First-principles data

| crystal | space group | system | observed | method | remark | result |
|---|---|---|---|---|---|---|
| (0001)-oriented hexagonal close-packed zirconium surface | - | 7.7 Å thick film | Zr (α (hcp), P63/mmc): mean surface energy 1.9 J/m² | PBEsol | - | surface energy γ 1.77 J/m2 |
| low quartz (silica) | - | - | formation enthalpy -910.7 kJ/mol (alpha quartz, single crystal, 298.15 K) | r²SCAN+rVV10 | doubtful: it includes the strain energy of another functional's geometry | enthalpy of formation -3.07 eV atom⁻¹ |
| GaInSe2 | P-6m2 | Ga-site Al (Al_{Ga}), substitution level 1/8 | - | PBE+D3(BJ) | - | ΔE_sub -0.23 eV |
| SnSi7Ge8 | F-43m | - | - | LDA | - | calculated Vickers hardness (empirical relation) 8.206 GPa; longitudinal sound speed in the polycrystalline material 5.941 km s⁻¹; speed of sound (shear waves, polycrystal) 3.549 km s⁻¹; Θ_D (elastic) 420.1 K; harmonic average of the effective mass of holes over crystal directions 0.145 m_e |
| (110)-oriented Al2PtRh surface | P4/mmm | 6.6 Å thick film | - | PBEsol | doubtful: it includes the strain energy of another functional's geometry | surface energy γ 1.45 J/m2 |
| HfTiCN | R3m | - | - | PBEsol | - | DOS within ~0.4 eV of E_F 0.301 states/eV per atom |
| β-nickel diarsenide | - | Ni-site Pd (Pd_{Ni}), substitution level 1/8 | - | r²SCAN | - | ΔE_sub -0.04 eV |
| magnesium germanium phosphide | I-42d | neutral vacant P site (Vac_{P}), periodic cell with 32 atoms | - | PBE | - | net spin magnetisation per cell 0.926 μB; maximum site-projected spin moment 0.063 μB |